Computed values

Formula, Symmetry, System, Functional, Remark, Result, expt.
rhombohedral Pd2NiIn4, R-3m, -, r²SCAN, -, average nearest-neighbour interatomic distance 2.651 Å; a-axis length 4.166 Å; unit-cell parameter c 28.24 Å; mean distance between the In site and its first-shell neighbors 2.809 Å, -
lonsdaleite-type tin, -, -, r²SCAN, -, electronic density of states near the Fermi level (within about 0.2 eV) 0.029 states/eV per atom, -
orthorhombic ordered Ge0.125Si0.875, Pmm2, -, HSE06, -, volume 20.3 Å^3/atom, -
CsRbSn2O3, R-3m, at 4.5 GPa, DD-r²SCANH, -, calculated VBM–CBM gap 1.94 eV, -
rhombohedral ordered CdS0.8Se0.2, R3m, under an applied pressure of 2 GPa, r²SCAN, -, lowest q = 0 optical phonon frequency ν_opt (minus sign if imaginary) 24.15 cm⁻¹, -
monoclinic KTlCu4Nb2S8, Pm, -1% equibiaxial strain in (100), r²SCAN, -, volume 23.1 Å^3/atom, -
rhombohedral AlBN2, R3m, under an applied pressure of 20 GPa, SCAN, -, "calculated direct gap E_g,dir 4.390 eV", -
orthorhombic ordered Ga0.4Al0.6N, Imm2, -, r²SCAN+rVV10, -, orientationally averaged effective hole mass (harmonic average) 0.797 mₑ, -
tetragonal Ca2Au, I4/mmm, -, LDA, -, volume 26.9 Å^3/atom, -
monoclinic InGaAlP2As, Cm, -, vdW-DF3-opt1, -, calculated VBM–CBM gap 0.76 eV, -
VW3CN3, Pmm2, -, PBEsol, -, ΔE_f -0.61 eV per atom, -
stannite-type Ag2ZnGeSe4, -, -, PBEsol, without LO-TO splitting, highest Γ-point phonon frequency 264 cm⁻¹, -
hexagonal ZrS2 (zirconium(IV) sulfide), P63mc, -1.5% equibiaxial strain in (0001), LDA, -, volume 20.7 Å^3/atom, -
tetragonal ScZn2In, P4/mmm, -, PBEsol, -, lowest q = 0 optical phonon frequency ν_opt (minus sign if imaginary) 90.45 cm⁻¹, -
Ru2Pt, I4/mmm, -, PBEsol, -, electrical resistivity at 300 K 7.7 μΩ-cm, -
tetragonal ordered GaP0.2As0.8, I-4, -, PET-OMAD-S (machine-learned potential), -, lowest q = 0 optical phonon frequency ν_opt (minus sign if imaginary) 84.23 cm⁻¹; mean phonon thermal conductivity κ_ph at a temperature of 300 K 24.56 W/mK; lattice contribution to the thermal conductivity normal to the c axis at 300 K 24.86 W/mK; κ_L along the c axis at 300 K 23.98 W/mK; direction-averaged lattice contribution to the thermal conductivity at 300 K with every element isotopically pure 24.87 W/mK, "GaP0.2As0.8 (alloy, F-43m): thermal conductivity 0.2 W/(cm K) (polycrystal, 273 K, Te-, Se- or Si-doped, n = 2-4e18 cm-3)"